DFT results

formula & symmetry & case & theory & remark & result \\
\hline
amorphous Ta$_{2}$O$_{5}$ with 4.7 OH/nm² & - & reaction O-H* + Ru(EtCp)2 → O-Ru(EtCp)* + EtCpH (Ru(EtCp)2 = bis(ethylcyclopentadienyl)ruthenium) at a full inhibitor layer of butylphosphonic acid (bound by BuPO3H2 + OH* → PC4H10O3* + H2O; 4.7 per nm²), less one molecule per cell,, 1.27 nm² supercell, gas pressure 10 Pa & transition-state theory on optB88-vdW//r2SCAN+rVV10 & not checked against measurements; from a constrained structure, not a true saddle; one patch of a glass that a learned potential made; the reference layer relaxed to a lower form; the separated products may be too high; the slab has a lower form; with estimated vibrations & log10 of the net rate per site in s⁻¹, ignoring competing reactions (150 °C) -28.0; log10 of the net rate per site in s⁻¹, ignoring competing reactions (250 °C) -23.1; log10 of the net rate per site in s⁻¹, ignoring competing reactions (350 °C) -19.7 \\
adsorbed Bi adatom on a free-standing pentagonal PdSe$_{2}$ sheet one layer thick & - & - & HSE06 & such values missed their lab check & transition level above valence band (+1/0) 0.51 eV; transition level below conduction band (+1/0) 1.71 eV; transition level relative to the vacuum level (+1/0) -5.47 eV; transition level above valence band (0/-1) 1.76 eV; transition level below conduction band (0/-1) 0.45 eV; transition level relative to the vacuum level (0/-1) -4.21 eV \\
hydrogen-passivated Si(100)-2×1 surface with a single H on every dimer atom & - & N atom (in FN; bonded to F, and to 2 Si of the surface) of reacted NF3 (split into FN (on Si) and 2 × F (on Si)), areal coverage of 0.85 per square nanometer & r2SCAN ΔSCF on r2SCAN+rVV10 geometries & not checked against measurements; other products may be lower; less sure, as electrons probably drifted into a level that the hole pulls down & core-level N 1s binding-energy shift (relative to N bonded to 3 F in gaseous NF3) -10.47 eV; final-state (screening) part of the N 1s shift (relative to N bonded to 3 F in gaseous NF3) -4.12 eV \\
AlN in the flat-layer P6_3/mmc-type hexagonal structure (planarity imposed), 12.5% of cation sites occupied by B & - & relaxed lattice parameters and positions (zero stress), one Al$_{42}$B$_{6}$N$_{48}$ SQS, no configurational averaging & r2SCAN & not checked against measurements & lattice constant a 3.155 Å; lattice constant c 4.432 Å \\
Pt_2/MgO(100) (clean surface) & - & most stable flat-lying geometry & r2SCAN+rVV10 & - & shortest Pt-Pt distance within the cluster 2.47 Å; shortest distance to a surface O atom 2.05 Å; net Bader charge on the cluster -0.57 e; net Hirshfeld spin moment on the cluster 1.8 μB; adhesion energy against the free cluster frozen in this shape (positive if bound) 2.85 eV \\
methylated amorphous SiO$_{2}$ with 2.8 Si-CH$_{3}$/nm² and 1.4 OH/nm² (model of SiOCH) & - & (1,3-cyclohexadiene)(p-cymene)ruthenium adsorbed on a full inhibitor layer of bis(dimethylamino)dimethylsilane (bound by SiMe2(NMe2)2 + H* → SiC4H12N* + C2H7N; 0.7 per nm²), 1.45 nm² surface unit cell & optB88-vdW//r2SCAN+rVV10 & not checked against measurements; one patch of a glass that a learned potential made; the slab may have a lower form & molecular adsorption energy (negative if bound) -1.13 eV \\
trivalent silicon defect bonded to three oxygen atoms near the SiO$_{2}$/Si(001) interface in model 2 & - & 2.6 Å into the amorphous SiO2 from interface 1, total charge 0, reaction: Si• + NH3 → Si-NH2 + H & HSE06 + transition-state theory with a kT/h prefactor & one path at one site in one model; the released atom ends up bonded, not free; an end point may not be fully relaxed; a higher saddle may be missing; more than one step, with one saddle converged; not checked against measurements & log10 of the zero-point-corrected forward rate per second (at 125 °C) 6.1; log10 of the zero-point-corrected forward rate per second (at 400 °C) 9.1 \\
gaseous H2S2 & - & name: disulfane & PBE0-D3(BJ)//ωB97X-D3(BJ) & - & vertical ionization energy 9.92 eV; adiabatic ionization energy 8.88 eV \\
Ge dangling bond (backed by two Si and one Ge) with added H near the interface of SiO2 on relaxed Si0.5Ge0.5(001) & - & within Si$_{0.5}$Ge$_{0.5}$, 0.5 Å from interface no. 2 & HISS & one site in one model; a lower structure may be missing; the same calculation in HSE06 missed its lab check & passivation reaction energy (negative if exothermic) exchanging atoms with H2 molecules (Fermi level at mid-gap of Si0.5Ge0.5) -0.95 eV \\
β-Si3N4(0001) with 6.0 Cl and 6.0 NH per nm² & - & reaction Cl* + BuSH → SBu* + HCl (BuSH = butanethiol), 1.50 nm² cell & HSE06-D3(BJ)//r2SCAN+rVV10 & r2SCAN+rVV10 missed its lab check on barriers & activation barrier (from the adsorbed state) 1.99 eV; transition-state energy (relative to the separated reactants) 1.55 eV \\
V_O + 2 H near the amorphous SiO$_{2}$/amorphous InGaZnO$_{4}$ interface, model 2 & - & 2.3 Å into the a-InGaZnO$_{4}$ from interface 1 & r2SCAN & one site in one model; the defect moves or rebonds away from this site; an unsure charge correction; a lower structure may be missing; the passivant doesn't stay bonded at the defect; its depth differs with its charge; not checked against measurements & binding energy (positive if bound) relative to 2 free H atoms (Fermi level at the VBM of amorphous InGaZnO4) 9.22 eV; binding energy (positive if bound) relative to 2 free H atoms (Fermi level at mid-gap of amorphous InGaZnO4) 7.71 eV; binding energy (positive if bound) relative to 2 free H atoms (Fermi level at the CBM of amorphous InGaZnO4) 6.20 eV \\
gaseous GeMeI3⁺ & - & doublet, rearranged, cation of: triiodo(methyl)germane & ωB97X-D3(BJ) & - & zero-point energy 1.074 eV; lowest harmonic wavenumber 60 cm-1; highest harmonic wavenumber 3194 cm-1 \\
clean w-ZnO(10$\bar{1}$0) & - & reaction Zn(acnac)2* + 2 H* (on O) → Zn vacancy holding 2 H + Zn(acnac)2(g) (acnac = 4-iminopent-2-en-2-olate) at a top Zn atom (originally bonded to 3 O), surface unit cell of 1.34 nm² & ωB97M-V//r2SCAN+rVV10 & not checked against measurements; a state may be metastable; crowded by its periodic images & desorption energy of the etch product 3.57 eV \\
freestanding (001)-oriented HfO$_{2}$ thin film 6 cation layers thick, cut from the ferroelectric orthorhombic Pca2_1 phase & - & 1 O²⁻ relocated to the positive face from the negative face for every 52 Å², 1 by 2 surface cell, polar direction parallel to c & r2SCAN+rVV10 & not checked against measurements; the k-mesh can miss a band edge & ionisation energy (polarization's positive face) 7.59 eV; ionisation energy (polarization's negative face) 8.11 eV; electron affinity (polarization's positive face) 3.36 eV; electron affinity (polarization's negative face) 3.88 eV; calculated band gap (counting any surface states) 4.23 eV \\
PH$_{3}$ on clean α-MoO$_{3}$(010) & - & not dissociated, surface concentration 0.77E14 cm-2 & r2SCAN+rVV10 & - & net Bader charge on the adsorbate 1.62 e; vacuum level shift on adsorption -1.18 eV; magnitude of the adsorbate's Hirshfeld spin moment 0.01 μB \\
RuAl & Pm-3m & Mo on Ru's site & RPBE on r2SCAN geometries & not checked against measurements & solution energy (against bulk Mo and bulk Ru) 1.15 eV \\
indium zinc oxide (amorphous, 5 In per 1 Zn) & - & O atom (neighbours In at 2.19 Å (which has 5 O), In at 2.19 Å (6 O), In at 2.23 Å (4 O), In at 2.38 Å (6 O); 2.92 Å from the defect) at an O vacancy (charge +1; the missing O was bonded to 4 In; nearest metals In at 1.9 Å, In at 2.1 Å, In at 2.4 Å, In at 2.9 Å and In at 3.7 Å) & r2SCAN & not checked against measurements; a learned potential made the glass; it may ionize in a larger cell; this form is never the stable one in HSE06 & isotropic ¹⁷O hyperfine coupling -80.0 MHz; principal ¹⁷O hyperfine value (smallest in size) -68.0 MHz; principal ¹⁷O hyperfine value (middle in size) -69.0 MHz; principal ¹⁷O hyperfine value (largest in size) -102 MHz \\
amorphous In-Ga-Zn-O (In:Ga:Zn = 2:2:1) & - & O atom (bonded to 3 Ga; 2.53 Å from the defect) at interstitial H (charge -1; as H on metal; nearest metals In at 2.0 Å, Ga at 2.1 Å, In at 2.2 Å, Ga at 2.6 Å and Ga at 3.0 Å) & r2SCAN & not checked against measurements; a learned potential made the glass; usually not the lowest form at this charge; without the cell's charged background, about 0.2 eV higher per unit of positive charge; with the core hole its sign may differ & initial-state O 1s binding-energy shift (relative to its element's mean in the defect-free film) 0.45 eV; initial-state O 1s binding-energy shift (relative to the same atom without the defect) -0.15 eV \\
4H-carborundum & - & In incorporated on the C sublattice, 4H structure, defects on C(h) at 1 × 10²⁰ cm⁻³, charge +2, 3 unpaired spins, phonon scattering by carriers excluded, 300 K, BTE-RTA & HSE06 (partly with r2SCAN force constants) + T-matrix and Boltzmann transport & the same calculation in r2SCAN missed its lab check on dopants that give free carriers; the defect's scattering is probably a little low; leaves out scattering by the defect's spin or reorientation; from a small supercell, whose images affect the defect strongly & phonon frequency (below which 50% of the heat is carried) 4.4 THz; phonon mean free path (below which 50% of the heat is carried) 220 nm \\
B3 aluminium phosphide & - & Ti in an interstitial position & DD-RSH-CAM & a lower state may be missing; this method missed its lab check on levels & zero phonon line (electron capture at charge +2) 1.35 eV; relaxation energy (electron capture at charge +2) 0.18 eV; mean phonon energy (electron capture at charge +2) 47 meV; lower bound on the Huang Rhys factor (electron capture at charge +2) 3.9; classical barrier to nonradiative capture (electron capture at charge +2) 1.86 eV; emission peak if radiative (electron capture at charge +2) 1.17 eV \\
O$_{2}$ interstitial in amorphous In-Zn oxide with a cation ratio of In:Zn = 1:5 & - & void-adjacent site where it sits as triplet O$_{2}$ in charge state 0, one O not bonded to any metal, the other bonded to Zn at 2.27 Å & DD-PBE0 & a learned potential made the glass; not checked against measurements, and a related check on crystals missed; one site in one model & effective correlation energy U -0.05 eV \\
zinc-blende InP & F-43m & Pt on In's site, charge -1, no free-carrier scattering & HSE06 (partly with r2SCAN force constants) + T-matrix and Boltzmann transport & the same calculation in r2SCAN missed its lab check on dopants that give free carriers; the defect's scattering is probably a little low; rough, as its electronic state depends on the k-points; the force constants are rough & lattice thermal conductivity at 300 K (1e17 defects/cm³) 70.9 W/(m K); lattice thermal conductivity at 300 K (1e18 defects/cm³) 64.6 W/(m K); lattice thermal conductivity at 300 K (1e19 defects/cm³) 43.3 W/(m K); lattice thermal conductivity at 300 K (1e20 defects/cm³) 20.8 W/(m K); lattice thermal conductivity at 300 K (1e21 defects/cm³) 8.52 W/(m K) \\
pair of neutral N and Cd atoms in vacuum & - & CM-frame energies, classical scattering off the repulsive wall of the lowest electronic state found & scalar-relativistic PBE0 & not checked against measurements & momentum-transfer cross section (at 100 eV) 2.74 Å²; momentum-transfer cross section (at 300 eV) 1.59 Å²; momentum-transfer cross section (at 1000 eV) 0.798 Å²; momentum-transfer cross section (at 3000 eV) 0.357 Å² \\
C migration (inward) at tetragonal WSi$_{2}$(112) (Si termination) & - & θ_C = 1.2 atoms/nm², lowest surface minimum → lowest subsurface minimum ≤ 2.15 Å deep & rev-vdW-DF2 + harmonic transition-state theory & not checked against measurements; a lower route may have been missed & log10 of the rate constant in s⁻¹ (200 °C) 1.4; log10 of the rate constant in s⁻¹ (300 °C) 3.5; log10 of the rate constant in s⁻¹ (400 °C) 4.9 \\
a single Co adatom on monolayer WS2 & - & - & r2SCAN+rVV10 & - & distance to the nearest S atom (at the easiest hop's saddle) 2.04 Å; height above the clean surface's outermost atom (at the easiest hop's saddle) 1.05 Å; Bader charge (at the easiest hop's saddle) 0.53 e; magnitude of its Hirshfeld spin moment (at the easiest hop's saddle) 1.28 μB \\
formation of the Br⁺ fragment ion from gaseous AsO$_{2}$Br⁺ by neutral loss of AsO$_{2}$ & - & - & ωB97M-V//ωB97X-D3(BJ) & not checked against measurements & dissociation energy at 0 K 2.44 eV \\
uncovered (110) face of tungsten & - & surface W atom (bonded to 10 W, and to Mo and Cl of the adsorbate; level with the adsorbate-free surface's top heavy atom; one of 2 alike) beside the adsorbed product of the step MoOCl4 → MoOCl3* + Cl*, areal coverage of 0.88 per square nanometer & RPBE ΔSCF on r2SCAN+rVV10 geometries & its lab check passed, but had no case like this; not fully relaxed in its magnetic state; the product may have lower forms & core-level W 4f7/2 binding energy (from the Fermi level, calibrated to one measured line) 31.09 eV; core-level W 4f7/2 binding-energy shift (relative to the substrate's own line) -0.30 eV \\
the gas-phase dissociation C2F5CH2OH⁺ → CF3CF2CHOH + H⁺ & - & parent molecule: 2,2,3,3,3-pentafluoro-1-propanol & ωB97M-V//ωB97X-D3(BJ) & not checked against measurements & dissociation energy at 0 K 6.62 eV \\
hexagonal niobium(II) sulfide (NbS) & P$\bar{6}$m2 & - & r2SCAN + SOC & not checked against measurements & product ρλ of resistivity and mean free path (constant mean free path, along a) 9.75 ×10⁻¹⁶ Ω m²; product ρλ of resistivity and mean free path (constant mean free path, along c) 6.32 ×10⁻¹⁶ Ω m²; product ρλ of resistivity and mean free path (constant mean free path, averaged over directions) 8.26 ×10⁻¹⁶ Ω m² \\
clean GaN(10$\bar{1}$0) & - & Cl atom (in Cl3Hf; bonded to Hf, and to Ga of the surface; one of 2 alike) of the adsorbed product of the step HfCl4 → HfCl3* + Cl*, areal coverage of 1.01 per square nanometer & r2SCAN ΔSCF on r2SCAN+rVV10 geometries & not checked against measurements; the product may have lower forms & core-level Cl 2p3/2 binding-energy shift (relative to Cl bonded to Hf in gaseous HfCl4) -1.81 eV; initial-state part of the Cl 2p3/2 shift (relative to Cl bonded to Hf in gaseous HfCl4) -0.23 eV; final-state (screening) part of the Cl 2p3/2 shift (relative to Cl bonded to Hf in gaseous HfCl4) -1.58 eV \\
Ru(0001) with a quarter monolayer of atomic oxygen adsorbed at hcp hollows in a (2×2) arrangement & - & Cl atom (bonded to 3 Ru of the surface) of adsorbed atomic Cl, areal coverage of 0.99 per square nanometer & r2SCAN ΔSCF on r2SCAN+rVV10 geometries & not checked against measurements & core-level Cl 2p3/2 binding-energy shift (relative to Cl bonded to H in gaseous HCl, after adding the adsorbate-free surface's work function) -3.49 eV; initial-state part of the Cl 2p3/2 shift (relative to Cl bonded to H in gaseous HCl, after adding the adsorbate-free surface's work function) 1.08 eV; final-state (screening) part of the Cl 2p3/2 shift (relative to Cl bonded to H in gaseous HCl, after adding the adsorbate-free surface's work function) -4.57 eV \\
surface reaction SiBrI$_{2}$_ads → SiI$_{2}$_ads + Br_ads on C54-type TiSi$_{2}$(131) terminated by both Si and Ti atoms (axis convention a < b < c) & - & - & RPBE//rev-vdW-DF2 & - & activation barrier from the adsorbed reactant 0.14 eV \\